Simulation summary

Calculations on a Ga atom (bonded to 4 O; 2.19 Å from the defect) at an O vacancy (charge 0; the missing O was bonded to 3 Ga; nearest metals Ga at 1.5 Å, Ga at 1.9 Å, Ga at 2.2 Å, Ga at 3.1 Å and Zn at 3.4 Å) in amorphous gallium zinc oxide with an atomic Ga:Zn ratio of 2:1 with r2SCAN (remark: such values missed their lab check; a learned potential made the glass; includes a lasting rearrangement of the glass) yield a ⁷¹Ga quadrupole coupling C_Q (eQV_zz/h) of 34.1 MHz and an asymmetry ηQ of the quadrupole coupling tensor of 0.20.
Calculations on a Ga atom (bonded to 4 O; 3.89 Å from the defect) at interstitial H (charge -1; as a hydroxyl; nearest metals Ga at 2.5 Å, Ga at 2.7 Å, In at 2.7 Å, In at 2.7 Å and Zn at 2.8 Å) in amorphous indium gallium zinc oxide with an atomic ratio of In:Ga:Zn = 1:4:1 with HSE06 on r2SCAN geometries (remark: such values missed their lab check; a learned potential made the glass; metals trap two of the electrons, and in HSE06 such forms are almost never as stable as charge +1; includes a lasting rearrangement of the glass) yield a ⁷¹Ga quadrupole coupling C_Q (eQV_zz/h) of 15.5 MHz.
Calculations on a Ga atom (bonded to 4 O at 1.81 to 1.88 Å) in amorphous gallium zinc oxide with an atomic Ga:Zn ratio of 5:1 (sample 8, generated by quenching, no defect introduced) with r2SCAN (remark: such values missed their lab check; a learned potential made the glass; the sign means little, as η is near 1) yield a ⁷¹Ga quadrupole coupling C_Q (eQV_zz/h) of 9.9 MHz and an asymmetry ηQ of the quadrupole coupling tensor of 0.92.
Calculations on a Ga atom (bonded to 4 O at 1.83 to 1.87 Å) (the lower in coupling of 2 such) in am-Ga₂O₃ (sample 6, generated by quenching, no defect introduced) with r2SCAN (remark: such values missed their lab check; a learned potential made the glass) yield a ⁷¹Ga quadrupole coupling C_Q (eQV_zz/h) of -13.5 MHz and an asymmetry ηQ of the quadrupole coupling tensor of 0.80.
Calculations on a Ga atom (with a share of the trapped electrons; neighbours O at 1.90, 1.91 and 1.95 Å; nearest metal Ga at 2.50 Å; 1.36 Å from the defect) at an O vacancy (charge 0; the missing O was bonded to 3 Ga; nearest metals Ga at 1.4 Å, Ga at 1.8 Å, Ga at 2.2 Å, Ga at 3.4 Å and Ga at 3.4 Å) in amorphous indium gallium oxide with an atomic In:Ga ratio of 1:5 with LAK on r2SCAN geometries (remark: such values missed their lab check; a learned potential made the glass) yield a ⁷¹Ga quadrupole coupling C_Q (eQV_zz/h) of -24.5 MHz and an asymmetry ηQ of the quadrupole coupling tensor of 0.66.
With LAK on r2SCAN geometries, we obtain for a Ga atom (bonded to 4 O; 3.28 Å from the defect) at an O vacancy (charge 0; the missing O was bonded to 1 In and 2 Ga; nearest metals Ga at 1.5 Å, In at 1.9 Å, Ga at 2.4 Å, Ga at 3.3 Å and Ga at 3.7 Å) in amorphous indium gallium zinc oxide with an atomic ratio of In:Ga:Zn = 2:3:1 (remark: such values missed their lab check; a learned potential made the glass) a ⁷¹Ga quadrupole coupling C_Q (eQV_zz/h) of 30.1 MHz.
Calculations on a Ga atom (bonded to 4 O; 3.56 Å from the defect) at an O vacancy (charge +2; the missing O was bonded to 4 In; nearest metals In at 2.1 Å, In at 2.2 Å, In at 2.2 Å, In at 2.2 Å and Ga at 3.4 Å) in amorphous In-Ga oxide (In:Ga = 1:1) with LAK on r2SCAN geometries (remark: such values missed their lab check; a learned potential made the glass) yield a ⁷¹Ga quadrupole coupling C_Q (eQV_zz/h) of 29.7 MHz.
Calculations on a Ga atom (bonded to 4 O at 1.85 to 1.88 Å) in amorphous indium gallium zinc oxide with an atomic ratio of In:Ga:Zn = 1:3:2 (sample 6, generated by quenching, no defect introduced) with r2SCAN (remark: such values missed their lab check; a learned potential made the glass) yield a ⁷¹Ga quadrupole coupling C_Q (eQV_zz/h) of -11.4 MHz and an asymmetry ηQ of the quadrupole coupling tensor of 0.80.
With r2SCAN, we obtain for a Ga atom (bonded to 4 O and 1 H; to 4 O without the defect; 1.74 Å from the defect) at interstitial H (charge -1; as H on metal; nearest metals Zn at 1.6 Å, Ga at 1.7 Å, Zn at 3.0 Å, Ga at 3.2 Å and In at 3.3 Å) in InGaZnO₄ (amorphous, quench rate = 3 K/ps) (remark: such values missed their lab check; a learned potential made the glass; usually not the lowest form at this charge; the sign means little, as η is near 1) a ⁷¹Ga quadrupole coupling C_Q (eQV_zz/h) of 13.3 MHz and an asymmetry ηQ of the quadrupole coupling tensor of 0.99.
With r2SCAN, we obtain for a Ga atom (bonded to 4 O; 3.52 Å from the defect) at an O vacancy holding two H (charge 0; as two H on metals; the missing O was bonded to 2 In and 1 Ga; nearest metals Ga at 1.9 Å, Ga at 2.7 Å, In at 2.9 Å, Ga at 3.2 Å and In at 3.3 Å) in amorphous indium gallium oxide with an atomic In:Ga ratio of 1:2 (remark: such values missed their lab check; a learned potential made the glass) a ⁷¹Ga quadrupole coupling C_Q (eQV_zz/h) of 15.4 MHz and an asymmetry ηQ of the quadrupole coupling tensor of 0.38.
With r2SCAN, we obtain for a Ga atom (neighbours O at 1.84, 1.86, 1.94, 2.11 and 2.17 Å; nearest metal Ga at 2.87 Å; 3.05 Å from the defect) at an O vacancy (charge +2; the missing O was bonded to 1 In and 2 Ga; nearest metals In at 2.4 Å, Ga at 2.4 Å, Zn at 2.7 Å, Zn at 2.8 Å and Zn at 3.0 Å) in amorphous indium gallium zinc oxide with an atomic ratio of In:Ga:Zn = 1:2:1 (remark: such values missed their lab check; a learned potential made the glass) a ⁷¹Ga quadrupole coupling C_Q (eQV_zz/h) of 17.5 MHz and an asymmetry ηQ of the quadrupole coupling tensor of 0.28.